Simulation summary

- cleavage of the B–N bond between B(NH₂)₂ and NHB(NH₂)₂ by HF (aq), cluster model of BN, plus 3 explicit H2O, etchant conc. 1 M, proceeding associatively: ωB97M-V/C-PCM//B3LYP-D4 (remark: this method missed its lab check; the change with temperature is unreliable; probably overstates the barrier, as another protonated group would leave first) lg(k/s⁻¹) per bond from Eyring theory at 80 °C and c(etchant) = 1 mol/L 4.3
- the aqueous cleavage of the Si-O bond of Si(OH)2F-OSi(OH)3 (a cluster model of SiO2) by water, 6 further explicit waters, in pure water, associative path: PBE0-D3(BJ)/SMD//B3LYP-D4 (remark: this method missed its lab check; the change with temperature is unreliable) log10 of the pseudo-first-order Eyring rate constant per bond in s⁻¹ at 80 °C in pure water 5.0, log10 of the pseudo-first-order Eyring rate constant per bond in s⁻¹ at 160 °C in pure water 4.6
- the aqueous cleavage of the Si-Ge bond of SiH2(GeH3)-GeH3 (a cluster model of SiGe) by water, 4 further explicit waters, in pure water, direct path with no adduct: LC-ωPBE-D3(BJ)/SMD//B3LYP-D4 (remark: this method missed its lab check; the change with temperature is unreliable; ωB97M-V's barriers for Ge and SiGe are far above those from measured etch rates) log10 of the pseudo-first-order Eyring rate constant per bond in s⁻¹ at 80 °C in pure water -9.1, log10 of the pseudo-first-order Eyring rate constant per bond in s⁻¹ at 160 °C in pure water -6.7
- aqueous cleavage of the Si-Sb bond of Si(OH)3-SbH2 (a cluster model of antimony-doped silicon) by water, extra explicit H2O: 3, medium: pure water, mechanism: associative: r²SCAN-D4/SMD//B3LYP-D4 (remark: this method missed its lab check; the change with temperature is unreliable) log10 of the pseudo-first-order Eyring rate constant per bond in s⁻¹ at 80 °C in pure water 3.1, log10 of the pseudo-first-order Eyring rate constant per bond in s⁻¹ at 160 °C in pure water 3.5
- scission of the Si-N bond of SiF₃-NHSiH₃ (a Si3N4 model cluster) by HF₂⁻ in aqueous solution, +1 explicit H2O, [etchant] = 1 M, associative route: r²SCAN-D4/SMD//B3LYP-D4 (remark: this method missed its lab check; the change with temperature is unreliable; with so few waters the barrier may be far off; ωB97M-V's Si-N barriers are far below those from measured etch rates) lg(k/s⁻¹) per bond from Eyring theory at 80 °C and c(etchant) = 1 mol/L 8.6
- wet-etch step in which H₂O₂ cleaves the Al-N bond of AlF₂(H₂O)-NHAl(OH)₂(H₂O), a cluster representing AlN, in water without breaking its own O-O bond, 3 additional explicit water molecules, 1 M etchant, pathway in which the metal first binds the incoming group: LC-ωPBE-D3(BJ)/SMD//B3LYP-D4 (remark: this method missed its lab check; the change with temperature is unreliable; the metal has fewer neighbors than in many solids, so may react far more easily than its film; the metal may hold too few waters; ωB97M-V's barriers on metals are below measured ones; forms with a further bridge, which can be much lower, were left out) lg(k/s⁻¹) per bond from Eyring theory at 80 °C and c(etchant) = 1 mol/L 3.4
- aqueous-phase Si–N bond scission by HF + H₃O⁺ in the SiCN model cluster SiF₃-NHSi(CH₃)₃, associative route in 1 M pre-associated etchant with 3 extra explicit solvent waters: ωB97M-V/C-PCM//B3LYP-D4 (remark: this method missed its lab check; the change with temperature is unreliable; another path, with a much lower barrier, may be taken instead; ωB97M-V's Si-N barriers are far below those from measured etch rates) log10 of the pseudo-first-order Eyring rate constant per bond in s⁻¹ at 80 °C and 1 mol/L preassociated etchant 2.9
- acidic hydrolysis of PH(O)(OCH₂CH₃)-OCH₂CH₃ at the P-O bond by H₃O⁺ in aqueous solution, plus 3 explicit H2O, etchant conc. 1 M, proceeding associatively: LC-ωPBE-D3(BJ)/SMD//B3LYP-D4 (remark: this method missed its lab check; the change with temperature is unreliable; probably too high, as the hydronium must stay beside the bond) lg(k/s⁻¹) per bond from Eyring theory at 80 °C and c(etchant) = 1 mol/L -6.7
- aqueous-phase scission of the silicon–oxygen bond in SiF₃-OSi(OH)₃ (a molecular model for SiO₂) by the HF₂⁻ ion, +1 explicit H2O, [etchant] = 1 M, associative route: DLPNO-CCSD(T)/CBS//B3LYP-D4 plus ωB97M-V/SMD solvation (remark: this method missed its lab check; the change with temperature is unreliable; with so few waters the barrier may be far off) lg(k/s⁻¹) per bond from Eyring theory at 80 °C and c(etchant) = 1 mol/L 6.6
- Ge–O bond-breaking reaction in aqueous OH⁻ etching of SiGe oxide, modeled by the Ge(OH)₃-OSiH₃ cluster, plus 6 explicit H2O, etchant conc. 1 M, proceeding associatively: LC-ωPBE-D3(BJ)/SMD//B3LYP-D4 (remark: this method missed its lab check; the change with temperature is unreliable) lg(k/s⁻¹) per bond from Eyring theory at 80 °C and c(etchant) = 1 mol/L 8.0
- aqueous-phase rupture of the Si–Ge linkage in SiH₂(OH)-GeH₃, a cluster mimicking SiGe, by OH⁻ in the presence of N(CH₃)₄⁺, associative route in 1 M pre-associated etchant with 3 extra explicit solvent waters: ωB97M-V/C-PCM//B3LYP-D4 (remark: this method missed its lab check; the change with temperature is unreliable; ωB97M-V's barriers for Ge and SiGe are far above those from measured etch rates) log10 of the pseudo-first-order Eyring rate constant per bond in s⁻¹ at 80 °C and 1 mol/L preassociated etchant 4.8
- hydrolysis of the Si–N bond in the silicon nitride cluster model Si(NH₂)₃-NH₂ by water in aqueous solution, extra explicit H2O: 4, medium: pure water, mechanism: associative: ωB97M-V/C-PCM//B3LYP-D4 (remark: this method missed its lab check; the change with temperature is unreliable; ωB97M-V's Si-N barriers are far below those from measured etch rates) log10 of the pseudo-first-order Eyring rate constant per bond in s⁻¹ at 80 °C in pure water -1.1, log10 of the pseudo-first-order Eyring rate constant per bond in s⁻¹ at 160 °C in pure water -0.3
- reaction in which H₂O₂ oxidizes the Si-Si bond of the silicon model cluster SiH(SiH₃)₂-SiH₃ in water, 6 additional explicit water molecules, 1 M etchant, stepwise oxidation: r²SCAN-D4/SMD//B3LYP-D4 (remark: this method missed its lab check; the change with temperature is unreliable) lg(k/s⁻¹) per bond from Eyring theory at 80 °C and c(etchant) = 1 mol/L -0.8
- aqueous Ge-O scission with HCl as the etching species (Ge(OGeH₃)₂(OH)-OGeH₃ cluster for GeO₂), associative route in 1 M pre-associated etchant with 3 extra explicit solvent waters: ωB97M-V/C-PCM//B3LYP-D4 (remark: this method missed its lab check; the change with temperature is unreliable) log10 of the pseudo-first-order Eyring rate constant per bond in s⁻¹ at 80 °C and 1 mol/L preassociated etchant 8.8
- Si–O bond-breaking reaction with two HF in aqueous etching of SiO₂, modeled by the Si(OSiH₃)(OH)₂-OH cluster, associative route in 1 M pre-associated etchant with 3 extra explicit solvent waters: DLPNO-CCSD(T)/CBS//B3LYP-D4 plus ωB97M-V/SMD solvation (remark: this method missed its lab check; the change with temperature is unreliable) log10 of the pseudo-first-order Eyring rate constant per bond in s⁻¹ at 80 °C and 1 mol/L preassociated etchant 1.3
- cleavage of the Hf–O bond by H₂O₂ (O–O bond retained) in water for the HfF₃-OHf(OH)₃ cluster model of HfO₂, 3 additional explicit water molecules, 1 M etchant, pathway in which the metal first binds the incoming group: LC-ωPBE-D3(BJ)/SMD//B3LYP-D4 (remark: this method missed its lab check; the change with temperature is unreliable; the metal has fewer neighbors than in many solids, so may react far more easily than its film; the metal may hold too few waters; ωB97M-V's barriers on metals are below measured ones; forms with a further bridge, which can be much lower, were left out) lg(k/s⁻¹) per bond from Eyring theory at 80 °C and c(etchant) = 1 mol/L 3.3